DFT results

We ran r²SCAN+rVV10 on InRb3Br4 in #139 and found that its energy separation between the two highest valence bands is 1.96 eV. When CIF3 in #64 is calculated with r²SCAN+rVV10, the energy separation between the two highest valence bands is 0.00 eV.